crystal; case; method; remark; energy of the heaped or upright form less the flat-lying form [eV]
4-atom copper cluster supported on fluorinated α-Al2O3(0001) at a bridging fluorine coverage of 15.3 nm⁻²; before reaction with the surface; r²SCAN+rVV10; this method missed its lab check; -0.12
Fe_4/ML-WSe2 (ML = monolayer); before reaction with the surface; r²SCAN+rVV10; "this method missed its lab check; the flat form isn't level"; -0.39
4-atom Ru cluster on TiN(111), with a full layer of O in the places of the next N, and H on one O in three; before reaction with the surface; RPBE; "the same calculation in r2SCAN+rVV10 missed its lab check; rests on an intact structure that is metastable against reacting with the surface; the flat form may be barely stable, or a saddle; its magnetic state differs between methods; an idealized termination"; -2.54
a 2-atom Mo cluster on a free monolayer of MoS2, with one top S in 16 missing; unreacted with the surface; r²SCAN+rVV10; "this method missed its lab check; only one of the forms has an atom in the vacancy; rests on an intact structure that is metastable against reacting with the surface; the flat form isn't level"; 2.80
a 6-atom Ag cluster on bare WC(0001), ending in W; unreacted with the surface; DFT-PBEsol; "the same calculation in r2SCAN+rVV10 missed its lab check; a larger cell may hold a lower, longer shape"; 0.61
Rh 6-mer on monolayer hexagonal BN; before reaction with the surface; r²SCAN+rVV10; this method missed its lab check; -2.59
4-atom Ag cluster on CH3-covered Si(111) with full coverage of one CH3 on each top-layer Si atom; before reaction with the surface; r²SCAN+rVV10; "this method missed its lab check; the flat form may be barely stable, or a saddle"; -0.10
Au2 cluster on Mo(110); before reaction with the surface; DFT-PBEsol; "the same calculation in r2SCAN+rVV10 missed its lab check; the heaped form may be barely stable, or a saddle"; 2.09
Ta_4/ML-WS2 (ML = monolayer); before reaction with the surface; rev-vdW-DF2; "the same calculation in r2SCAN+rVV10 missed its lab check; rests on an intact structure that is metastable against reacting with the surface"; -1.30
cluster of 5 Sb atoms on α-cristobalite SiO2(101) with 4.9 surface F per nm²; before reaction with the surface; r²SCAN+rVV10; "this method missed its lab check; the flat form isn't level"; -1.08
a 6-atom Au cluster on Rh(111); unreacted with the surface; r²SCAN+rVV10; "this method missed its lab check; a larger cell may hold a lower, longer shape; the slab's magnetism may be an artefact"; 0.63
Ti5 cluster on Al(111); before reaction with the surface; r²SCAN+rVV10; "this method missed its lab check; a larger cell may hold a lower, longer shape; rests on an intact structure that is metastable against reacting with the surface; the program warned about an electronic state"; 0.45
cluster of 5 Mo atoms on the bare GaN(10-10) surface; before reaction with the surface; r²SCAN+rVV10; this method missed its lab check; 0.89
Ta_5 on graphene; before reaction with the surface; DFT-PBEsol; the same calculation in r2SCAN+rVV10 missed its lab check; -2.21
Ag5/Ag(111); before reaction with the surface; r²SCAN+rVV10; this method missed its lab check; 0.38
cluster of 2 Ag atoms on the bare TiC(100) surface; before reaction with the surface; DFT-PBEsol; the same calculation in r2SCAN+rVV10 missed its lab check; 0.60
Sn_4 on clean Ta-terminated θ-TaN(0001); before reaction with the surface; DFT-PBEsol; "the same calculation in r2SCAN+rVV10 missed its lab check; a larger cell may hold a lower, longer shape"; 1.55
cluster of 5 Ir atoms on the bare IrO2(110) surface; before reaction with the surface; r²SCAN+rVV10; "this method missed its lab check; the thin slab distorts"; -0.98
α-MoO3(010)-supported Ru_2 cluster (bare support); before reaction with the surface; r²SCAN+rVV10; "this method missed its lab check; may include a change of the surface itself; an atom lies within the surface"; 0.23
cluster of 6 Au atoms on the bare MgO(100) surface; before reaction with the surface; DFT-PBEsol; "the same calculation in r2SCAN+rVV10 missed its lab check; a larger cell may hold a lower, longer shape; the flat form isn't level"; -0.44
a 6-atom Ag cluster on Pt(111); unreacted with the surface; r²SCAN+rVV10; "this method missed its lab check; the program warned about an electronic state"; 0.67
supported cluster of 2 tungsten atoms on bare β-Si3N4(0001); before reaction with the surface; rev-vdW-DF2; "the same calculation in r2SCAN+rVV10 missed its lab check; an atom lies within the surface; rests on an intact structure that is metastable against reacting with the surface; the surface is metastable, as it has a lower form; the flat form isn't level"; -0.22
Pt_5/m-HfO2(-111) (clean surface); before reaction with the surface; rev-vdW-DF2; "the same calculation in r2SCAN+rVV10 missed its lab check; the flat form isn't level"; -0.65
cluster of 2 Ag atoms on the bare ZrN(100) surface; before reaction with the surface; DFT-PBEsol; "the same calculation in r2SCAN+rVV10 missed its lab check; the program warned about an electronic state"; 0.52